Relaxed structures from a DFT study of Cr on Al's site in Ga7AlAs8 (F-43m)

They can include metastable forms and reference structures, such as a clean host or a free molecule. Learned potentials proposed many of the starting structures, and made any amorphous part.

A periodic cell (Al7As64CrGa56, atomic moments summing to 2.6 μB), relaxed in r2SCAN:
128
Lattice="-11.3396 0 11.3396 0 11.3396 11.3396 -11.3396 11.3396 0" pbc="T T T"
Ga -2.828 2.829 0.007
As -1.416 1.405 1.423
As -4.248 4.25 1.419
As -7.085 7.09 1.418
As -9.922 9.919 1.417
Ga -5.671 2.835 2.835
Ga 0 2.832 2.833
Ga -8.502 5.669 2.836
As -1.418 4.253 4.249
As -4.255 1.414 4.253
As -7.085 4.253 4.254
As -9.92 7.088 4.255
As -4.253 7.088 4.254
As -12.762 9.914 4.259
As -7.085 9.928 4.253
As -9.919 12.762 4.253
Ga -2.837 2.836 5.668
Ga -11.34 5.673 5.673
Al -5.67 5.672 5.667
Ga -8.501 8.508 5.671
Al -11.339 11.34 5.669
As -7.086 1.413 7.083
As -9.921 4.252 7.088
As -4.255 4.255 7.084
As -12.755 7.087 7.095
As -7.084 7.086 7.085
As -1.417 7.092 7.085
As -15.591 9.917 7.085
As -9.916 9.933 7.083
As -4.25 9.928 7.088
As -12.758 12.757 7.082
As -7.073 12.782 7.081
As -9.925 15.597 7.084
Ga -11.333 2.83 8.507
Ga -5.67 2.834 8.5
Ga -8.506 5.675 8.503
Ga -2.836 5.671 8.5
Ga -11.334 8.514 8.5
Ga -5.672 8.51 8.501
Ga -14.174 11.339 8.503
Ga -8.497 11.357 8.494
Ga -11.342 14.174 8.503
Ga -5.648 14.175 8.525
Ga -14.129 5.661 8.552
As -9.913 1.408 9.918
As -7.087 4.254 9.918
As -15.583 7.087 9.927
As -9.925 7.093 9.919
As -4.254 7.09 9.918
As -18.417 9.911 9.914
As -12.759 9.922 9.924
As -7.086 9.936 9.913
As -1.414 9.916 9.923
As -4.244 12.745 9.938
As -15.595 12.756 9.92
As -9.92 12.762 9.922
As -12.757 15.597 9.919
As -7.082 15.595 9.927
As -9.915 18.423 9.916
As -12.728 4.24 9.951
Ga -8.503 2.834 11.335
Ga -17.004 5.672 11.343
Al -11.336 5.678 11.34
Ga -5.674 5.676 11.335
Ga -14.179 8.512 11.349
Ga -8.507 8.518 11.324
Ga -22.676 11.337 11.337
Al -17.009 11.339 11.336
Ga -11.342 11.344 11.338
Al -5.673 11.339 11.341
Ga -14.174 14.175 11.334
Ga -8.503 14.177 11.344
Al -11.337 17.007 11.337
Ga -14.175 19.842 11.341
As -9.942 4.244 12.734
As -7.098 7.097 12.74
As -12.755 7.091 12.755
As -15.595 9.935 12.762
As -9.926 9.926 12.753
As -4.253 9.924 12.751
As -18.424 12.761 12.757
As -12.759 12.76 12.758
As -7.086 12.756 12.756
As -15.593 15.597 12.751
As -9.923 15.595 12.758
As -12.759 18.422 12.758
Ga -8.546 5.679 14.127
Ga -14.174 5.675 14.173
Ga -17.006 8.509 14.176
Ga -11.352 8.516 14.174
Ga -5.676 8.504 14.162
Ga -19.843 11.344 14.173
Ga -8.507 11.343 14.172
Ga -14.185 11.357 14.184
Ga -17.023 14.202 14.181
Ga -11.34 14.177 14.176
Ga -14.189 17.012 14.185
Ga -11.343 19.841 14.177
Ga -14.177 22.669 14.178
As -18.468 15.661 15.55
As -9.932 7.093 15.579
As -12.763 9.936 15.593
As -7.091 9.921 15.584
As -15.599 12.786 15.604
As -9.924 12.757 15.592
As -12.759 15.596 15.595
As -15.645 18.416 15.6
Ga -11.341 5.676 17.003
Ga -14.175 8.51 17.006
Ga -17.006 11.349 17.01
Al -11.335 11.338 17.007
Ga -5.672 11.332 17.005
Ga -19.834 14.199 16.997
Ga -14.166 14.185 17.034
Ga -8.505 14.174 17.007
Cr -16.977 16.922 17.024
Ga -19.842 19.834 17.001
Ga -14.19 19.821 17.008
As -9.92 9.918 18.42
As -12.744 12.749 18.431
As -18.404 18.401 18.374
As -15.538 15.601 18.497
Ga -14.168 11.341 19.848
Ga -19.828 17.007 19.83
Ga -22.672 19.844 19.841
Ga -17.006 19.819 19.827
Ga -19.838 22.667 19.839
Ga -19.84 19.843 22.675

A periodic cell (Al3As32CrGa28, charge +1, net moment 2 μB), relaxed in HSE06:
64
Lattice="0 11.3396 0 -11.3396 0 0 0 0 11.3396" pbc="T T T"
Al -0.001 5.677 0.007
Ga -2.829 8.506 0.002
Al -5.66 11.335 0.007
As -7.091 1.421 1.413
As -1.413 1.412 1.412
As -9.915 4.244 1.411
As -4.242 4.258 1.405
As -7.078 7.093 1.404
As -1.422 7.086 1.422
As -9.924 9.922 1.413
As -4.249 9.914 1.421
Ga -8.503 0.001 2.827
Ga -11.333 2.831 2.827
Ga -5.633 2.825 2.813
Ga -8.512 5.702 2.812
Ga -2.838 5.663 2.837
Ga -5.674 8.498 2.836
Ga -0.002 8.505 2.828
Ga -2.829 11.334 2.827
As -9.92 1.414 4.245
As -7.089 4.247 4.223
As -1.408 4.257 4.242
As -7.077 9.928 4.244
As -1.419 9.916 4.246
As -4.25 1.407 4.251
As -4.302 7.036 4.302
As -9.928 7.084 4.252
Ga -2.813 2.824 5.634
Ga -8.512 8.524 5.634
Ga -5.669 0 5.671
Ga -8.51 2.826 5.674
Cr -5.71 5.625 5.703
Ga -11.337 5.666 5.67
Ga -2.835 8.499 5.671
Al -0.001 11.335 5.655
As -7.082 1.421 7.082
As -1.409 1.417 7.087
As -9.915 4.256 7.082
As -4.228 4.252 7.083
As -7.084 7.108 7.082
As -1.408 7.094 7.08
As -9.919 9.927 7.088
As -4.242 9.926 7.079
Ga -8.5 0.007 8.499
Ga -2.83 0.005 8.502
Ga -11.329 2.836 8.498
Ga -5.672 2.825 8.509
Ga -8.51 5.664 8.509
Ga -2.811 5.698 8.512
Ga -11.33 8.507 8.504
Ga -5.637 8.524 8.512
As -9.921 1.416 9.917
As -4.25 1.412 9.924
As -1.407 4.246 9.92
As -7.082 4.254 9.912
As -9.923 7.085 9.924
As -4.25 7.086 9.925
As -7.089 9.928 9.921
As -1.417 9.92 9.918
Ga -8.5 2.835 11.326
Ga -2.828 2.83 11.332
Ga -5.669 5.666 11.333
Ga -8.505 8.508 11.332
Ga -11.337 11.338 11.332

A periodic cell (Al3As32CrGa28, net moment 3 μB), relaxed in HSE06:
64
Lattice="0 11.3396 0 -11.3396 0 0 0 0 11.3396" pbc="T T T"
Ga -8.502 2.834 0.001
Ga -5.67 5.665 -0.001
Al 0 5.668 -0.001
Al -5.667 11.337 -0.001
As -7.083 1.42 1.422
As -1.412 1.421 1.411
As -9.915 4.253 1.421
As -4.244 4.262 1.421
As -7.074 7.091 1.42
As -1.396 7.097 1.396
As -9.914 9.923 1.412
As -4.239 9.94 1.396
Ga -2.829 0.006 2.828
Ga -11.337 2.836 2.837
Ga -5.66 2.848 2.844
Ga -8.487 5.676 2.844
Ga -2.816 5.701 2.815
Ga -11.331 8.507 2.829
Ga -5.635 8.518 2.815
Ga -8.499 11.338 2.838
As -1.421 4.263 4.244
As -4.218 7.116 4.217
As -7.073 9.913 4.243
As -1.398 9.938 4.238
As -9.934 1.403 4.25
As -4.254 1.414 4.253
As -7.1 4.236 4.293
As -9.921 7.083 4.253
Cr -5.65 5.686 5.648
Ga -2.817 8.517 5.634
Ga -8.523 2.813 5.67
Ga -2.844 2.848 5.659
Ga 0 5.666 5.67
Ga -8.487 8.492 5.66
Ga -5.672 11.335 5.671
Al 0 11.337 5.665
As -7.088 1.413 7.089
As -1.422 1.42 7.082
As -9.924 4.248 7.088
As -4.295 4.236 7.098
As -7.1 7.039 7.099
As -1.422 7.091 7.074
As -9.917 9.915 7.082
As -4.244 9.913 7.073
Ga -2.838 -0.001 8.498
Ga -5.67 2.814 8.523
Ga -0.002 2.834 8.5
Ga -8.524 5.665 8.523
Ga -2.846 5.676 8.487
Ga -11.336 8.498 8.499
Ga -5.66 8.491 8.486
Ga -8.501 11.333 8.5
As -9.919 1.416 9.917
As -4.251 1.402 9.932
As -7.089 4.248 9.924
As -1.422 4.253 9.914
As -9.934 7.084 9.934
As -4.253 7.085 9.921
As -7.081 9.914 9.915
As -1.413 9.923 9.913
Ga -11.335 -0.001 11.335
Ga -2.838 2.837 11.336
Ga -8.5 8.498 11.335
Ga -2.828 8.507 11.331

A periodic cell (Al3As32CrGa28, charge -1, net moment 4 μB), relaxed in HSE06:
64
Lattice="0 11.3396 0 -11.3396 0 0 0 0 11.3396" pbc="T T T"
Al 0 5.667 0.002
Ga -8.501 8.494 0.002
Al -5.666 11.333 0.002
As -7.099 1.392 1.388
As -1.417 1.424 1.411
As -9.922 4.25 1.415
As -4.246 4.252 1.418
As -7.076 7.083 1.426
As -1.394 7.087 1.408
As -9.918 9.921 1.414
As -4.234 9.936 1.399
Ga -5.682 2.8 2.796
Ga -0.002 2.838 2.841
Ga -8.471 5.633 2.849
Ga -2.841 5.71 2.829
Ga -11.316 8.492 2.84
Ga -5.628 8.512 2.823
Ga -8.5 11.332 2.842
Ga -2.822 11.338 2.836
As -4.247 1.417 4.244
As -7.064 4.174 4.218
As -1.431 4.26 4.247
As -4.238 7.109 4.228
As -1.392 9.926 4.245
As -9.938 1.398 4.251
As -9.894 7.072 4.263
As -7.076 9.909 4.253
Ga -8.497 2.826 5.631
Ga -2.839 8.507 5.625
Ga -5.664 -0.001 5.668
Ga -2.856 2.851 5.683
Cr -5.715 5.677 5.661
Ga 0.001 5.665 5.67
Ga -8.476 8.491 5.702
Al 0 11.334 5.668
As -7.085 1.421 7.082
As -1.409 1.421 7.077
As -4.295 4.241 7.085
As -9.893 4.261 7.075
As -1.432 7.087 7.076
As -9.925 9.923 7.086
As -4.248 9.915 7.083
As -7.07 7.123 7.159
Ga -8.505 0.008 8.496
Ga -2.836 0.007 8.492
Ga -5.652 2.824 8.511
Ga -11.329 2.852 8.483
Ga -2.86 5.649 8.479
Ga -8.497 5.707 8.509
Ga -5.685 8.54 8.535
Ga -0.003 8.494 8.497
As -9.929 1.424 9.913
As -4.253 1.399 9.935
As -7.085 4.254 9.913
As -1.409 4.259 9.912
As -9.94 7.084 9.938
As -4.247 7.089 9.915
As -7.1 9.948 9.943
As -1.419 9.923 9.912
Ga 0 0 11.334
Ga -8.503 2.84 11.329
Ga -2.836 2.842 11.326
Ga -5.664 5.667 11.335
Ga -2.825 8.498 11.336

A periodic cell (Al3As32CrGa28, charge -2, net moment 5 μB), relaxed in HSE06:
64
Lattice="0 11.3396 0 -11.3396 0 0 0 0 11.3396" pbc="T T T"
Al -0.001 5.671 0.004
Al -5.666 11.335 0.004
As -7.088 1.404 1.395
As -1.419 1.419 1.415
As -9.932 4.246 1.395
As -4.251 4.253 1.427
As -7.083 7.085 1.425
As -1.406 7.085 1.406
As -9.916 9.918 1.418
As -4.251 9.93 1.405
Ga -2.839 0.001 2.838
Ga -5.712 2.84 2.835
Ga 0.001 2.837 2.838
Ga -8.497 5.625 2.834
Ga -2.849 5.716 2.848
Ga -11.333 8.495 2.839
Ga -5.619 8.487 2.846
Ga -8.497 11.337 2.84
As -7.096 4.241 4.223
As -1.405 9.93 4.25
As -9.937 1.399 4.252
As -4.252 1.429 4.251
As -1.429 4.252 4.25
As -9.905 7.083 4.253
As -4.252 7.084 4.251
As -7.081 9.907 4.251
Ga -8.487 2.848 5.612
Ga -2.847 8.487 5.617
Ga -2.835 2.837 5.711
Cr -5.68 5.657 5.683
Ga 0 5.669 5.666
Ga -8.498 8.502 5.711
Ga -5.666 11.338 5.667
Al -0.002 11.335 5.662
As -7.075 1.439 7.077
As -1.393 1.403 7.086
As -4.222 4.239 7.095
As -9.896 4.262 7.074
As -7.097 7.114 7.095
As -1.429 7.085 7.085
As -9.934 9.943 7.087
As -4.252 9.905 7.082
Ga -8.49 0.014 8.489
Ga -11.321 2.847 8.488
Ga -5.611 2.848 8.487
Ga -2.835 5.622 8.498
Ga -8.487 5.723 8.486
Ga -11.338 8.496 8.497
Ga -5.714 8.501 8.497
Ga -2.841 11.338 8.494
As -9.918 1.419 9.916
As -4.254 1.396 9.938
As -1.391 4.248 9.934
As -7.075 4.259 9.895
As -9.939 7.08 9.937
As -4.252 7.085 9.904
As -7.088 9.944 9.934
As -1.421 9.918 9.915
Ga -8.489 2.846 11.32
Ga -2.841 2.839 11.335
Ga -5.666 5.669 11.335
Ga -8.498 8.495 11.336
Ga -2.84 8.496 11.334
Ga -11.338 11.336 11.336

A periodic cell (Al3As32CrGa28, charge +3), relaxed in HSE06:
64
Lattice="0 11.3396 0 -11.3396 0 0 0 0 11.3396" pbc="T T T"
Ga -11.329 0.002 -0.001
Al -5.67 -0.001 0.002
Al -11.338 5.665 0.007
Ga -5.642 5.678 0
Ga -2.822 8.514 0.002
As -7.089 1.422 1.41
As -1.408 1.408 1.415
As -4.244 4.233 1.402
As -9.909 4.254 1.421
As -7.087 7.079 1.401
As -1.434 7.081 1.424
As -9.924 9.912 1.406
As -4.256 9.905 1.423
Ga -8.504 0.023 2.823
Ga -2.818 0.003 2.829
Ga -11.324 2.848 2.829
Ga -5.649 2.834 2.824
Ga -8.492 5.69 2.832
Ga -2.835 5.665 2.836
Ga -11.329 8.507 2.828
Ga -5.669 8.511 2.844
As -4.26 1.403 4.236
As -1.407 4.25 4.246
As -9.929 7.081 4.246
As -7.097 9.926 4.236
As -1.433 9.899 4.245
As -9.922 1.413 4.253
As -7.031 4.295 4.287
As -4.329 7.003 4.319
Ga -2.829 2.841 5.632
Ga -8.502 8.512 5.638
Al -11.337 0.002 5.669
Ga -5.659 0.007 5.663
Ga -8.493 2.849 5.679
Ga -11.332 5.693 5.677
Cr -5.695 5.652 5.704
Ga -2.831 8.502 5.683
As -4.282 4.29 7.042
As -7.058 7.062 7.047
As -7.094 1.405 7.08
As -1.436 1.423 7.077
As -9.936 4.241 7.081
As -1.415 7.09 7.088
As -9.918 9.911 7.082
As -4.253 9.927 7.075
Ga -8.496 0.003 8.505
Ga -2.825 0.006 8.499
Ga -11.332 2.835 8.505
Ga -5.664 2.84 8.503
Ga -8.497 5.672 8.509
Ga -2.822 5.686 8.505
Ga -11.323 8.52 8.514
Ga -5.638 8.507 8.498
As -9.928 1.404 9.911
As -4.259 1.412 9.914
As -7.098 4.241 9.919
As -1.417 4.247 9.912
As -9.929 7.076 9.915
As -4.245 7.08 9.921
As -7.081 9.908 9.905
As -1.421 9.925 9.917
Ga -8.508 2.833 11.336
Ga -2.812 2.826 11.323
Ga -8.489 8.517 11.333

A periodic cell (Al3As32CrGa28, charge -3), relaxed in HSE06:
64
Lattice="0 11.3396 0 -11.3396 0 0 0 0 11.3396" pbc="T T T"
Ga -2.84 2.827 0.009
Ga -8.509 8.493 0.008
Ga -2.841 8.496 0.005
As -7.076 1.409 1.409
As -1.418 1.412 1.419
As -4.262 4.243 1.421
As -9.927 4.258 1.409
As -7.092 7.078 1.425
As -1.411 7.075 1.411
As -9.921 9.917 1.418
As -4.261 9.925 1.411
Ga -0.01 2.827 2.841
Ga -2.844 5.666 2.84
Ga -5.666 8.491 2.843
Ga -0.005 8.496 2.84
Ga -8.51 11.328 2.84
Ga -2.84 11.329 2.842
Ga -5.719 2.861 2.879
Ga -8.476 5.618 2.878
As -9.925 1.413 4.238
As -4.246 1.422 4.246
As -9.911 7.093 4.247
As -4.218 7.113 4.215
As -1.424 4.244 4.259
As -7.094 9.912 4.255
As -1.41 9.924 4.263
As -7.007 4.33 4.355
Ga -8.477 2.859 5.627
Cr -5.582 5.753 5.585
Al -11.335 0.003 5.656
Ga -5.671 0.001 5.666
Ga -2.878 2.861 5.719
Ga -11.331 5.666 5.667
Ga -8.473 8.459 5.72
Ga -2.846 8.492 5.663
As -4.355 4.326 7.011
As -7.01 6.979 7.012
As -7.08 1.435 7.079
As -1.41 1.408 7.079
As -9.899 4.254 7.08
As -1.424 7.077 7.086
As -9.929 9.926 7.078
As -4.258 9.914 7.09
Ga -11.336 2.843 8.492
Ga -5.63 2.856 8.479
Ga -2.878 5.62 8.474
Ga -8.48 5.705 8.481
Ga -5.718 8.458 8.473
Ga -0.01 8.492 8.508
Ga -8.492 11.337 8.491
Ga -2.842 11.327 8.51
As -9.913 1.42 9.911
As -4.238 1.412 9.925
As -7.082 4.252 9.901
As -1.411 4.258 9.925
As -9.927 7.097 9.925
As -4.246 7.092 9.912
As -7.078 9.925 9.926
As -1.417 9.918 9.921
Ga -11.335 0 11.335
Al -5.656 0 11.333
Ga -8.495 2.841 11.337
Al -11.337 5.678 11.335
Ga -5.67 5.668 11.331

A periodic cell (Al3As32CrGa28, charge +3, net moment 4 μB), relaxed in HSE06:
64
Lattice="0 11.3396 0 -11.3396 0 0 0 0 11.3396" pbc="T T T"
Al -11.338 5.672 0.002
Ga -2.825 8.51 0.003
Al -5.664 11.336 0.002
As -7.095 1.417 1.413
As -1.417 1.409 1.415
As -9.918 4.242 1.414
As -4.244 4.247 1.407
As -7.088 7.091 1.406
As -1.424 7.082 1.424
As -9.927 9.92 1.416
As -4.253 9.911 1.424
Ga -8.501 0.008 2.822
Ga -11.328 2.835 2.821
Ga -5.637 2.821 2.809
Ga -8.514 5.7 2.809
Ga -2.832 5.667 2.832
Ga -5.669 8.503 2.832
Ga -0.002 8.512 2.823
Ga -2.824 11.333 2.823
As -9.923 1.413 4.249
As -4.246 1.403 4.246
As -7.093 4.243 4.218
As -1.409 4.248 4.245
As -9.934 7.088 4.247
As -7.087 9.927 4.245
As -4.299 7.038 4.299
As -1.423 9.913 4.252
Ga -2.811 2.823 5.638
Ga -8.513 8.524 5.637
Ga -5.657 0.002 5.66
Ga -8.505 2.83 5.668
Cr -5.712 5.625 5.704
Ga -11.335 5.678 5.66
Ga -2.831 8.505 5.669
Al -11.337 11.337 5.66
As -7.087 1.409 7.087
As -1.412 1.415 7.089
As -9.927 4.249 7.087
As -4.224 4.25 7.087
As -7.087 7.112 7.088
As -1.409 7.093 7.089
As -9.92 9.922 7.089
As -4.243 9.927 7.089
Ga -8.502 0.007 8.5
Ga -2.821 0.012 8.501
Ga -11.328 2.833 8.5
Ga -5.665 2.831 8.504
Ga -8.505 5.67 8.503
Ga -2.809 5.697 8.514
Ga -11.324 8.515 8.502
Ga -5.638 8.527 8.514
As -9.924 1.411 9.925
As -4.254 1.41 9.925
As -1.411 4.243 9.92
As -7.085 4.251 9.923
As -9.925 7.083 9.925
As -4.247 7.088 9.929
As -7.093 9.925 9.92
As -1.42 9.916 9.924
Ga -11.335 0.001 11.331
Ga -8.499 2.837 11.326
Ga -2.821 2.834 11.325
Ga -5.657 5.678 11.333
Ga -8.502 8.515 11.325

A periodic cell (Al3As32CrGa28, charge -3, net moment 4 μB), relaxed in HSE06:
64
Lattice="0 11.3396 0 -11.3396 0 0 0 0 11.3396" pbc="T T T"
Ga -2.84 2.834 0.003
Ga -5.671 5.665 0
Al -0.001 5.672 0
Ga -8.501 8.496 0.004
Al -5.664 11.335 0
Ga -0.003 11.333 0.002
As -7.086 1.403 1.395
As -1.413 1.42 1.412
As -9.933 4.249 1.394
As -4.247 4.255 1.422
As -7.08 7.089 1.422
As -1.402 7.087 1.402
As -9.915 9.922 1.413
As -4.249 9.934 1.402
Ga -2.838 0.002 2.838
Ga -5.711 2.837 2.834
Ga -0.005 2.834 2.839
Ga -8.499 5.625 2.834
Ga -2.846 5.71 2.845
Ga -11.333 8.497 2.838
Ga -5.625 8.489 2.845
Ga -8.502 11.331 2.839
As -9.938 1.398 4.247
As -4.248 1.431 4.248
As -7.099 4.237 4.223
As -1.423 4.255 4.246
As -9.904 7.087 4.248
As -4.245 7.091 4.244
As -7.08 9.913 4.246
As -1.402 9.934 4.248
Ga -8.494 2.841 5.619
Ga -2.846 8.49 5.624
Ga -2.835 2.837 5.71
Cr -5.677 5.66 5.676
Ga -0.001 5.665 5.67
Ga -8.498 8.501 5.71
Ga -5.671 11.335 5.67
Al -0.001 11.335 5.664
As -7.076 1.438 7.075
As -1.395 1.403 7.086
As -4.224 4.237 7.099
As -9.897 4.26 7.074
As -7.099 7.112 7.099
As -1.422 7.089 7.079
As -9.933 9.941 7.086
As -4.247 9.914 7.079
Ga -8.494 0.012 8.493
Ga -11.324 2.842 8.493
Ga -5.62 2.841 8.493
Ga -2.834 5.625 8.498
Ga -8.495 5.715 8.494
Ga -5.71 8.501 8.498
Ga -0.005 8.496 8.501
Ga -2.84 11.331 8.5
As -9.916 1.42 9.915
As -4.248 1.398 9.937
As -1.395 4.249 9.932
As -7.076 4.26 9.896
As -9.938 7.088 9.937
As -4.248 7.087 9.904
As -7.087 9.941 9.932
As -1.414 9.922 9.915
Ga -8.493 2.842 11.324
Ga -2.839 8.497 11.333

A periodic cell (Al3As32CrGa28, charge +1, net moment 2 μB), relaxed in DD-RSH-CAM with forces of up to 0.12 eV/Å left:
64
Lattice="0 11.3396 0 -11.3396 0 0 0 0 11.3396" pbc="T T T"
Al -0.018 5.691 0.013
Ga -2.825 8.511 0.003
Al -5.645 11.318 0.013
As -7.08 1.408 1.392
As -1.414 1.419 1.413
As -9.928 4.256 1.393
As -4.239 4.257 1.401
As -7.078 7.097 1.402
As -1.431 7.086 1.43
As -9.916 9.922 1.413
As -4.249 9.905 1.43
Ga -8.501 0.011 2.824
Ga -11.325 2.835 2.824
Ga -5.633 2.82 2.8
Ga -8.516 5.703 2.8
Ga -0.004 8.511 2.825
Ga -2.825 11.331 2.825
Ga -2.851 5.678 2.851
Ga -5.657 8.484 2.852
As -4.248 1.409 4.246
As -7.127 4.209 4.18
As -1.401 4.257 4.238
As -9.927 7.089 4.245
As -7.08 9.934 4.237
As -9.942 1.395 4.255
As -4.3 7.035 4.303
As -1.43 9.905 4.25
Ga -2.803 2.822 5.631
Ga -8.513 8.532 5.631
Al -0.018 11.319 5.65
Ga -5.673 0.005 5.668
Ga -8.516 2.819 5.658
Cr -5.732 5.603 5.725
Ga -11.329 5.663 5.668
Ga -2.851 8.486 5.66
As -7.082 1.427 7.081
As -1.398 1.412 7.082
As -4.184 4.215 7.124
As -9.909 4.253 7.081
As -1.4 7.095 7.075
As -7.12 7.151 7.125
As -9.924 9.938 7.082
As -4.241 9.937 7.077
Ga -8.496 0.01 8.495
Ga -2.824 0.008 8.501
Ga -11.325 2.84 8.496
Ga -5.658 2.822 8.514
Ga -8.515 5.677 8.515
Ga -2.801 5.707 8.515
Ga -11.328 8.51 8.5
Ga -5.629 8.535 8.515
As -9.917 1.418 9.918
As -4.253 1.398 9.936
As -7.082 4.253 9.909
As -1.397 4.254 9.922
As -9.938 7.083 9.937
As -4.249 7.087 9.93
As -7.082 9.939 9.923
As -1.411 9.924 9.919
Ga -11.333 0.003 11.336
Ga -8.496 2.84 11.327
Ga -2.825 2.835 11.326
Ga -5.672 5.664 11.333
Ga -8.5 8.511 11.326

A periodic cell (Al3As32CrGa28, net moment 3 μB), relaxed in DD-RSH-CAM:
64
Lattice="0 11.3396 0 -11.3396 0 0 0 0 11.3396" pbc="T T T"
Ga -8.503 2.833 0
Al -0.001 5.665 0
Al -5.669 11.337 0
As -7.082 1.417 1.418
As -1.412 1.421 1.41
As -9.918 4.254 1.417
As -4.245 4.262 1.421
As -7.075 7.091 1.42
As -1.39 7.098 1.39
As -9.914 9.923 1.411
As -4.238 9.945 1.39
Ga -2.829 0.008 2.828
Ga -11.338 2.837 2.837
Ga -5.659 2.845 2.842
Ga -8.491 5.676 2.842
Ga -2.808 5.699 2.808
Ga -11.328 8.507 2.829
Ga -5.636 8.526 2.808
Ga -8.499 11.337 2.838
As -1.421 4.262 4.245
As -4.203 7.132 4.201
As -7.074 9.913 4.244
As -1.392 9.944 4.237
As -9.939 1.397 4.251
As -4.254 1.413 4.254
As -7.111 4.224 4.286
As -9.921 7.083 4.254
Cr -5.646 5.69 5.643
Ga -2.81 8.524 5.636
Ga -8.53 2.806 5.672
Ga -2.843 2.846 5.661
Ga 0 5.666 5.67
Ga -8.49 8.494 5.662
Ga -5.672 11.334 5.671
Al -0.001 11.336 5.668
As -7.088 1.412 7.089
As -1.417 1.417 7.08
As -9.925 4.248 7.089
As -4.29 4.227 7.107
As -7.11 7.045 7.108
As -1.422 7.091 7.075
As -9.92 9.92 7.08
As -4.244 9.913 7.074
Ga -5.671 2.808 8.529
Ga -0.001 2.833 8.502
Ga -8.53 5.664 8.53
Ga -2.844 5.675 8.49
Ga -11.337 8.498 8.499
Ga -5.661 8.493 8.489
Ga -8.502 11.334 8.502
Ga -2.837 11.338 8.498
As -9.919 1.416 9.918
As -4.252 1.397 9.938
As -7.09 4.247 9.925
As -1.418 4.255 9.917
As -9.94 7.083 9.94
As -4.253 7.084 9.921
As -7.08 9.918 9.918
As -1.412 9.923 9.913
Ga -11.335 -0.001 11.334
Ga -2.837 2.837 11.336
Ga -5.67 5.666 11.338
Ga -8.499 8.498 11.336
Ga -2.828 8.507 11.329

A periodic cell (Al3As32CrGa28, charge -1, net moment 4 μB), relaxed in DD-RSH-CAM:
64
Lattice="0 11.3396 0 -11.3396 0 0 0 0 11.3396" pbc="T T T"
Al -0.001 5.664 0.004
Ga -8.502 8.494 0.003
Al -5.668 11.332 0.003
As -7.1 1.388 1.383
As -1.416 1.424 1.41
As -9.928 4.25 1.409
As -4.245 4.251 1.416
As -7.078 7.082 1.425
As -1.389 7.089 1.404
As -9.918 9.922 1.414
As -4.232 9.941 1.394
Ga -2.822 0.001 2.835
Ga -5.679 2.793 2.789
Ga -0.003 2.838 2.84
Ga -8.48 5.633 2.841
Ga -2.833 5.706 2.823
Ga -11.313 8.491 2.841
Ga -5.631 8.52 2.815
Ga -8.501 11.331 2.842
As -4.245 1.417 4.245
As -7.082 4.162 4.198
As -1.431 4.258 4.249
As -4.223 7.125 4.211
As -1.387 9.93 4.244
As -9.945 1.393 4.252
As -9.894 7.072 4.263
As -7.077 9.91 4.253
Ga -8.504 2.82 5.631
Ga -2.831 8.513 5.629
Ga -5.665 0.001 5.669
Ga -2.849 2.844 5.688
Cr -5.716 5.678 5.661
Ga 0.001 5.665 5.67
Ga -8.486 8.499 5.702
Al -0.001 11.332 5.67
As -7.085 1.422 7.084
As -1.401 1.416 7.076
As -4.277 4.228 7.099
As -9.894 4.261 7.076
As -1.431 7.085 7.079
As -9.931 9.929 7.086
As -4.247 9.917 7.084
As -7.088 7.143 7.172
Ga -8.506 0.009 8.496
Ga -2.834 0.007 8.493
Ga -5.648 2.819 8.517
Ga -11.328 2.851 8.484
Ga -2.853 5.644 8.486
Ga -8.504 5.707 8.515
Ga -5.682 8.546 8.542
Ga -0.004 8.495 8.497
As -9.929 1.424 9.913
As -4.254 1.392 9.942
As -7.085 4.253 9.912
As -1.402 4.26 9.918
As -9.946 7.082 9.944
As -4.245 7.088 9.915
As -1.417 9.924 9.912
As -7.101 9.953 9.947
Ga 0 0.001 11.334
Ga -8.505 2.84 11.327
Ga -2.834 2.842 11.326
Ga -5.664 5.667 11.334
Ga -2.824 8.498 11.334

A periodic cell (Al3As32CrGa28, charge -2, net moment 5 μB), relaxed in DD-RSH-CAM:
64
Lattice="0 11.3396 0 -11.3396 0 0 0 0 11.3396" pbc="T T T"
Al -0.003 5.67 0.006
Al -5.666 11.333 0.006
As -7.088 1.401 1.391
As -1.419 1.418 1.415
As -9.935 4.247 1.39
As -4.251 4.252 1.427
As -7.083 7.085 1.425
As -1.403 7.084 1.403
As -9.916 9.918 1.417
As -4.251 9.933 1.402
Ga -2.84 0.003 2.839
Ga -5.712 2.835 2.831
Ga 0 2.837 2.838
Ga -8.501 5.624 2.83
Ga -2.845 5.715 2.844
Ga -11.332 8.495 2.839
Ga -5.62 8.49 2.843
Ga -8.497 11.336 2.84
As -7.103 4.234 4.214
As -4.245 7.091 4.243
As -1.401 9.933 4.25
As -9.942 1.394 4.254
As -4.253 1.43 4.251
As -1.429 4.252 4.25
As -9.905 7.083 4.253
As -7.082 9.907 4.251
Ga -8.49 2.845 5.61
Ga -2.844 8.49 5.618
Ga -2.831 2.833 5.711
Cr -5.679 5.658 5.683
Ga 0.001 5.669 5.667
Ga -8.502 8.506 5.711
Ga -5.667 11.338 5.667
Al -0.003 11.333 5.663
As -7.075 1.441 7.076
As -1.388 1.399 7.085
As -4.213 4.232 7.102
As -9.894 4.262 7.074
As -7.105 7.124 7.102
As -1.429 7.084 7.085
As -9.938 9.948 7.086
As -4.252 9.905 7.082
Ga -8.489 0.015 8.489
Ga -11.319 2.847 8.487
Ga -5.609 2.845 8.49
Ga -2.831 5.621 8.502
Ga -8.49 5.726 8.49
Ga -11.338 8.496 8.497
Ga -5.714 8.505 8.501
Ga -2.841 11.338 8.494
As -9.918 1.419 9.916
As -4.256 1.391 9.943
As -1.386 4.249 9.937
As -7.075 4.26 9.893
As -9.944 7.078 9.942
As -4.252 7.085 9.903
As -7.087 9.948 9.938
As -1.421 9.918 9.915
Ga -8.489 2.846 11.318
Ga -2.841 2.839 11.336
Ga -5.666 5.668 11.335
Ga -8.498 8.495 11.336
Ga -2.84 8.495 11.333
Ga -11.338 11.336 11.335
